First-principles data

Pb3TiZr2O9 [Cmmm], at 3 GPa | LDA (remark: doubtful) | harmonic mean of the directional hole effective masses: 0.427 mₑ
ordered In0.75Ga0.25Se [P3m1] | PBE+D3(BJ) | harmonic mean of the directional hole effective masses: 0.121 mₑ
In1 S1 [P63/mmc] | PBE+D3(BJ) | harmonic mean of the directional hole effective masses: 0.257 mₑ | Hill shear modulus: 16.06 GPa | E_VRH: 40.85 GPa | C11: 73.15 GPa | C12: 24.65 GPa
cubic CsPbF3 [Pm-3m], +0.75% uniaxial strain along [001] | PBEsol | harmonic mean of the directional hole effective masses: 0.320 mₑ | elastic strain energy: 0.167 meV atom⁻¹ | uniaxial stress (+ tensile, − compressive): 0.625 GPa
Lu1 O8 Ta2 Y1 [P2] | PBE | harmonic mean of the directional hole effective masses: 1.905 mₑ
ordered AlIn0.5Ga0.5O3 [P-3m1] | LDA | harmonic mean of the directional hole effective masses: 1.549 mₑ
O5 Sb1 Ta1 [I4mm] | PBE (remark: doubtful) | harmonic mean of the directional hole effective masses: 1.542 mₑ
Au8 O3 S1 [P-42m] | PBE | harmonic mean of the directional hole effective masses: 0.243 mₑ